First-principles data

DFT-HSE06 gives the (010) surface of CoNi in Pnma (7.9 Å film) (remark: doubtful) a workfunction of 4.37 eV.
PET-OMAD-S (machine-learned potential) gives tetragonal Y5PdIn4 in P4/mmm, no. 123 a lowest optical phonon frequency at Γ (imaginary shown as negative) of 38.23 cm-1.
DFT-HSE06 predicts that a neutral O interstitial defect in orthorhombic YSc2InN4 in Cmmm, no. 65 (32-site supercell) has a calculated largest eigenvalue gap in the neighborhood of the Fermi level of 2.023 eV and a calculated HOMO-LUMO energy gap ΔEHL of 2.023 eV.
PET-OMAD-S (machine-learned potential) gives orthorhombic Ba2Sr2SeTe3 in Cmmm, no. 65 a formation enthalpy of -1.80 eV/atom.
SG4 predicts that the tetragonal LaRhPF (101) surface in P4/nmm, no. 129 (10.7 Å thick layer) has a workfunction of 3.76 eV.
DFT-HSE06 predicts that a substitutional Se impurity at the O site (3-fold site) in monoclinic K2Li2RhO4 in C2/m, no. 12 (site fraction 1/16) has a calculated largest eigenvalue gap in the neighborhood of the Fermi level of 0.890 eV, a calculated HOMO-LUMO energy gap ΔEHL of 0.485 eV, a total spin magnetic moment of the cell of 4 Bohr magnetons and a maximum local spin moment of 0.717 Bohr magnetons.
DFT-HSE06 gives a substitutional vanadium impurity at the Ti site in Ti2GaC MAX phase (site fraction 1/16) (remark: doubtful: it includes the strain energy of another functional's geometry) a substitutional energy of 0.45 eV.
DFT-PBEsol predicts that a substitutional S impurity at the Se site in rhombohedral Y8BiTe4Se3 in R-3m, no. 166 (site fraction 1/6) has a mean density of states in a window of roughly ±0.4 eV centred on EF of 0.433 states/eV per atom.
DFT-r2SCAN predicts that the hexagonal La6InSn2 (10-10) surface in P-62m, no. 189 (22.6 Å thick layer) has an average nearest-neighbor distance of 3.266 Å, a distance between the top and bottom atomic planes of the slab of 20.69 Å and a separation of the closest pair of atoms of 3.158 Å.
v2-sregTM gives tetragonal Nb4N5 in I4/m, no. 87 a mean density of states in a window of roughly ±0.4 eV centred on EF of 0.240 states/eV per atom.
DFT-r2SCAN gives Cr4AgZnTe8 in F-43m an a-axis length of 11.45 Å, a ρ of 6.204 g cm⁻³, an average nearest-neighbor distance of 2.699 Å and an average nearest-neighbor distance around Te (CN = 4) of 2.732 Å.
BEEF-vdW gives a substitutional S impurity at the Te site (site 6 of 7) in trigonal Mo3VSeTe7 in P3m1, no. 156 (site fraction 1/21) a total spin magnetic moment of the cell of 2.945 Bohr magnetons and a maximum local spin moment of 1.020 Bohr magnetons.
DFT (LDA) predicts that the orthorhombic Rh5Si3 (010) surface in Pbam, no. 55 (15.2 Å thick layer) has a mean density of states in a window of roughly ±0.2 eV centred on EF of 0.575 states/eV per atom.
WC gives a neutral H vacancy (site 3 of 3) in CaB2H8 in P42/m (44-atom cell) a total spin magnetic moment of the cell of 1 Bohr magnetons and a maximum local spin moment of 0.492 Bohr magnetons.
DFT-HSE06 predicts that a substitutional Te impurity at the Se site (site 3 of 4) in a sheet of PtSSe (site fraction 1/12) (remark: doubtful: it includes the strain energy of another functional's geometry) has a substitutional energy of 0.17 eV.
DFT (LDA) gives neutral antisite S on the Se sublattice (site 3 of 3) in trigonal Cd5ZnS3Se3 in P3m1, no. 156 (36-site supercell) (remark: doubtful) a calculated largest eigenvalue gap in the neighborhood of the Fermi level of 0.463 eV.
PET-OMat-S (machine-learned potential) gives a substitutional Ta impurity at the Zn site in chalcopyrite zinc germanium arsenide (site fraction 1/8) a substitutional energy of 2.17 eV.
Hartree-Fock gives a neutral missing Se atom in rhombohedral Rb2FeSe2O6 in R-3m, no. 166 (44-site supercell) a total spin magnetic moment of the cell of 20 Bohr magnetons and a maximum local spin moment of 4.654 Bohr magnetons.
SevenNet-0 (machine-learned potential) gives Co substituting for Mn (8-fold site) in MnFe5Ge3 in P-31m (1 in 4) a substitutional energy of -0.01 eV.
r²SCAN+SOC predicts that the (101) surface of BaScAs in P4/nmm (7.9 Å film) (remark: doubtful: it includes the strain energy of another functional's geometry) has a surface energy per unit area of 0.85 J m⁻².
DFT-HSE06 predicts that the (100) surface of BaMgO2 in P4/nmm (9.8 Å film) has a calculated VBM–CBM gap of 3.76 eV.
HISS+SOC gives the (010) surface of Rb2SnZn2Te4 in C2/m (8.9 Å film) a calculated lowest direct band-gap energy E_dir of 1.854 eV.
DFT-PBEsol predicts that the cubic LaYNiCu (110) surface in F-43m, no. 216 (4.9 Å thick layer) has a workfunction of 2.74 eV.
r²SCAN+rVV10 predicts that tetragonal MgY3Ir2 in P4/mmm, no. 123 has a formation enthalpy of -0.64 eV/atom.
DFT-r2SCAN gives tetragonal Ba4Ga in I4/m, no. 87 a mean density of states in a window of roughly ±0.4 eV centred on EF of 0.962 states/eV per atom.
DFT-HSE06 gives the neutral C self-interstitial in monoclinic Ta7WC4 in Pm, no. 6 (24-site supercell, all Δμ = 0 relative to the elemental phases) (remark: doubtful: it includes the strain energy of another functional's geometry) a defect formation energy of 0.04 eV.
optB88-vdW predicts that orthorhombic SrCaMgPSb in Cmc2_1, no. 36 has a calculated largest eigenvalue gap in the neighborhood of the Fermi level of 0.955 eV and a calculated HOMO-LUMO energy gap ΔEHL of 0.955 eV.
optPBE-vdW predicts that La substituting for Sr in SrYIr4 in F-43m (1 in 4) has a substitutional energy of -1.20 eV.
DFT-PBEsol gives a substitutional N impurity at the O site (site 5 of 5) in monoclinic lutetium pyrosilicate (Lu2Si2O7) in P2_1/m, no. 11 (site fraction 1/28) a total spin magnetic moment of the cell of 1 Bohr magnetons and a maximum local spin moment of 0.551 Bohr magnetons.
SCAN+rVV10 predicts that a neutral N vacancy in Ta2MoN3 in P-62m (36-atom cell, from the pure elements) (remark: doubtful: it includes the strain energy of another functional's geometry) has a defect formation energy of 2.45 eV.
PET-OMat-S (machine-learned potential) predicts that monoclinic Co2Pt5Ni3 in C2/m, no. 12 (remark: without LO-TO splitting) has a highest Γ-point phonon frequency of 230 cm-1.
r²SCAN+rVV10 predicts that a neutral O vacancy (site 3 of 3) in TlPO3 in P21/c (40-atom cell, from the pure elements) has a defect formation energy of 3.94 eV.